Simulation summary

## silver tetrachloroaurate, neutral Cl-site vacancy (1-fold site) in a sheet, 36-atom supercell
r2SCAN+D3(BJ)-ATM results
EA: 6.08 eV

## Hf3WAl8 (R3m), Pb substituting for Al (site 2 of 4), 1 in 32
optB88-vdW results
electronic density of states near the Fermi level (within about 0.4 eV): 0.502 states/eV per atom

## Na2CrF4 (P21/c), (010) surface, 14.0 Å film
SCAN+rVV10 results
EA: 1.22 eV

## trigonal GaB2P2Sb (P3m1, trigonal), neutral interstitial B, 24-atom supercell
HSE06 results
calculated occupied-unoccupied gap: 0.000 eV

## Y4C2Te (P21/m), I substituting for Te, 1 in 4
r2SCAN+SOC results
electronic density of states near the Fermi level (within about 0.4 eV): 0.462 states/eV per atom

## hexagonal PdIn (P6/mmm, hexagonal), Mg-for-In substitution (site 2 of 2), 1 of 18 replaced
PBEsol results
electronic density of states near the Fermi level (within about 0.4 eV): 0.384 states/eV per atom

## tetragonal Ni5InTe (P4/mmm, tetragonal), I-for-Te substitution, 1 of 4 replaced
r2SCAN+SOC results
electronic density of states near the Fermi level (within about 0.4 eV): 0.670 states/eV per atom

## scheelite zirconium germanate, Zn-for-Zr substitution, 1 of 8 replaced
r2SCAN+D3(BJ)-ATM results
total magnetic moment per cell: 2 μ_B
maximum site-projected spin moment: 0.189 μ_B

## monoclinic Tl4ZrSe4 (C2/m, monoclinic)
r2SCAN+rVV10 results
mean interlayer d-spacing: 7.030 angstrom

## hexagonal Mg2LaZnP3 (P63/mmc, hexagonal), As-for-P substitution (3-fold site), 1 of 18 replaced
MACE-MPA-0 (machine-learned potential) results
substitutional energy: 0.10 eV

## trigonal InGa2PAs2 (P3m1, trigonal)
r2SCAN0 results
calculated largest eigenvalue gap in the neighborhood of the Fermi level: 1.585 eV
calculated occupied-unoccupied gap: 1.585 eV

## rhombohedral CaZn (R-3m, rhombohedral), (11-20) facet, d_slab = 8.7 Å
HSE06 results
calculated bandgap energy: 0.00 eV

## SrCaAu2Zn2 (P-3m1), (11-20) surface, 4.5 Å film
r2SCAN+SOC results
electronic density of states near the Fermi level (within about 0.2 eV): 0.573 states/eV per atom

## tetragonal LaRhAgGa2 (P4/nmm, tetragonal), (100) facet, d_slab = 6.5 Å
r2SCAN+D3(BJ)-ATM+SOC results
vacuum work function: 3.68 eV

## tetragonal K2NaNbSe4 (I-42m, tetragonal)
TPSS results
calculated bandgap energy: 1.69 eV

## CaAu3Zn3, thin film exposing the (0001) face, slab thickness of about 10 Å, indexed in the ordered cell, Ca atoms nearest the surface replaced with Ba
r²SCAN results
electronic density of states near the Fermi level (within about 0.2 eV): 0.359 states/eV per atom

## tetragonal TiNiAg (I4mm, tetragonal), Zn-for-Ni substitution, 1 of 9 replaced
r²SCAN results
a-axis lattice constant: 3.190 angstrom
unit cell dimension c: 8.619 angstrom
average distance from the dopant site to its 9 nearest neighbors: 2.692 angstrom
relative change in volume per atom: 0.956 %

## YRu2BP (Cmcm)
r²SCAN results
atomic volume: 15.0 Å³ per atom

## tetragonal CoAu2Zn5 (I4/mmm, tetragonal)
PET-OMat-S (machine-learned potential) results
lowest q = 0 optical phonon frequency ν_opt (minus sign if imaginary): 53.34 cm^-1

## Mn2Pd3 (I4/mmm), (101) surface, 9.0 Å film
r2SCAN+rVV10 results
remark: not the ground state
net spin moment: 1.91 Bohr magnetons per atom

## germanium nitride, thin film exposing the (0001) face, approx. thickness 8 Å, P instead of the outermost N
r²SCAN results
ionization energy: 6.02 eV

## tetragonal TaMoN (P4/nmm, tetragonal)
LDA (VWN) results
electronic density of states near the Fermi level (within about 0.4 eV): 0.282 states/eV per atom

## zircon (ZrSiO4), Ge-for-Si substitution, 1 of 6 replaced
r2SCAN+rVV10 results
substitutional energy: 3.98 eV

## HfScMn4Al8 (P4/mmm)
PBEsol results
mass per unit volume: 5.313 g/cm³
average nearest-neighbor distance ⟨d_NN⟩: 2.561 angstrom
a-axis lattice constant: 6.377 angstrom
unit cell dimension c: 5.065 angstrom
average distance from Sc to its 4 nearest neighbors: 2.713 angstrom
average distance from Hf to its 4 nearest neighbors: 2.701 angstrom

## TiVO4, thin film exposing the (110) face, film thickness ca. 14 Å, Miller indices {112} in the underlying tetragonal lattice, S substitution at the outermost O positions
PBEsol results
maximum site-projected spin moment: 0.964 μ_B

## orthorhombic ordered HgS0.25Se0.5Te0.25 (Pmm2, orthorhombic), As-for-Se substitution, 1 of 8 replaced
r²SCAN results
substitutional energy: 1.12 eV

## orthorhombic ordered In0.75Al0.25Sb0.25P0.5As0.25 (Ima2, orthorhombic)
PET-OMAD-S+D3(BJ) (machine-learned potential) results
atomic volume: 26.0 Å³ per atom

## orthorhombic GaBAsSb (Pmm2, orthorhombic), neutral antisite Sb on the Ga sublattice, 32-atom host supercell, chemical potentials taken from the elemental phases
PET-MAD-S 1.6 (machine-learned potential) results
ΔE_f: 2.53 eV

## Nb2Rh5Pt5 (C2/m), (100) surface, 10.4 Å film
r²SCAN results
electronic density of states near the Fermi level (within about 0.2 eV): 1.046 states/eV per atom

## monoclinic Ti2Pt3Zn (C2/m, monoclinic), (100) facet, d_slab = 4.1 Å
SOGGA results
vacuum work function: 4.18 eV

## rhombohedral Pt3Te8 (R-3, rhombohedral), (0001) facet, d_slab = 7.2 Å
r²SCAN results
average nearest-neighbor distance ⟨d_NN⟩: 2.633 angstrom
z_max − z_min of the slab's atomic positions: 5.636 angstrom
smallest interatomic separation: 2.596 angstrom

## InSiTe3 (P-31m), sheet, 1 layer
LDA results
ionization energy: 5.43 eV